Simulation summary

Mg4P6N12Te (I-43m) was studied in HSE06, where its theoretical bandgap equals 6.11 eV.

The (311) surface plane of C15 Laves phase Pd2Ba was studied in r2SCAN, where its vacuum work function equals 2.79 eV.

Within Boltzmann equation in PET-MAD, on a structure that the potential relaxed and DFT didn't, tetragonal In2CuPS2 (P-4m2) (temperature: 300) is found to have an average lattice thermal conductivity at 300 K from the Boltzmann transport equation with a machine-learned potential of 6.39 W/m-K, an average isotopically pure lattice thermal conductivity at 300 K (BTE, machine-learning potential) of 6.43 W/m-K, an avg. phonon linewidth/frequency (300 K, BTE, ML potential) of 1.73 %, a relative coherence contribution to the lattice thermal conductivity at 300 K (BTE, machine-learned potential) of 3.45 %, a MLIP-BTE ratio of four-phonon to total scattering for heat-conducting modes at T = 300 K of 21.1 % and a Λ at κ_cum/κ_L = 0.5 (MLP-based phonon BTE, 300 K) of 91.3 nm.

Within PBEsol, cubic Ag5Ca (F-43m) is found to have a formation energy from the elements of -0.16 eV/atom.

Within r2SCAN, the (11-23) surface of Sc2Tc3Ru (P63/mmc) is found to have a γ_surf of 2.50 J m-2.

orthorhombic WAuCuTe4 (I222) (temperature: 300) was studied in r2SCAN+rVV10, where its c-axis κ_lat at 300 K from first-principles Boltzmann transport (r²SCAN) equals 0.98 W/m-K.

Within r2SCAN, the (101) surface of AgZn2AlTe4 (I-42m) is found to have a γ_surf of 0.37 J m-2.

Within HSE06, orthorhombic La2PbO5 (Pnma) is found to have a theoretical smallest direct gap of 3.15 eV.